Crystal, Symmetry, Case, Method, Remark, Result
half-Heusler LaPdBi, -, n-type conduction, HSE06+SOC, -, "S (900 K, doping 1e+18 cm⁻³) -14 μV K⁻¹; S (900 K, doping 1e+19 cm⁻³) -65 μV K⁻¹; S (900 K, doping 1e+20 cm⁻³) -255 μV K⁻¹; S (900 K, doping 1e+21 cm⁻³) -121 μV K⁻¹"
Ba6Lu2W3O18, R-3m, at a temperature of 300 K, r²SCAN, -, cutoff frequency for 50% of the phonon heat transport 54 cm-1; cutoff frequency for 90% of the phonon heat transport 255 cm-1
K3Rh(C2O4)2Cl2·4H2O, C2/m, p-type conduction, HSE06+SOC, "The holes are so heavy that they may hop rather than move in bands, which the calculation assumes", "S (900 K, doping 1e+18 cm⁻³) 809 μV K⁻¹; S (900 K, doping 1e+19 cm⁻³) 610 μV K⁻¹; S (900 K, doping 1e+20 cm⁻³) 412 μV K⁻¹; S (900 K, doping 1e+21 cm⁻³) 216 μV K⁻¹"
In2SiTe6, C2/c, p-type conduction, HSE06+SOC, -, maximum PF/τ at room temperature 12 ×10¹⁰ W/(m K² s); maximum PF/τ at 600 K 18 ×10¹⁰ W/(m K² s); maximum PF/τ at 900 K 20 ×10¹⁰ W/(m K² s)
AgCdInS3, Cm, electrons, r2SCAN+SOC, "The undoped crystal's own electrons and holes change the coefficient by 10 μV/K or more up to 10¹⁸ per cm³ at 900 K, and the second set's often at heavier doping and lower temperature too. Those values hang on the gap, and on giving electrons and holes the same relaxation time. r2SCAN usually makes a gap too narrow. HSE06 gives these bands a gap of 1.25 eV", "S (900 K, doping 1e+18 cm⁻³) -270 μV K⁻¹; S (900 K, doping 1e+19 cm⁻³) -207 μV K⁻¹; S (900 K, doping 1e+20 cm⁻³) -79 μV K⁻¹"
YCrO4F, C2/m, holes, r2SCAN+SOC, "The holes are so heavy that they may hop rather than move in bands, which the calculation assumes", "S (900 K, doping 1e+18 cm⁻³) 826 μV K⁻¹; S (900 K, doping 1e+19 cm⁻³) 628 μV K⁻¹; S (900 K, doping 1e+20 cm⁻³) 429 μV K⁻¹; S (900 K, doping 1e+21 cm⁻³) 228 μV K⁻¹"
AlGeTe3, P-31m, -, r2SCAN+rVV10 and r2SCAN, -, ⟨ħω_LO⟩ 29 meV
NH4CsF2, Pnma, n-type conduction, HSE06+SOC, -, "S (300 K, doping 1e+18 cm⁻³) -407 μV K⁻¹; S (300 K, doping 1e+19 cm⁻³) -216 μV K⁻¹; S (300 K, doping 1e+20 cm⁻³) -71 μV K⁻¹"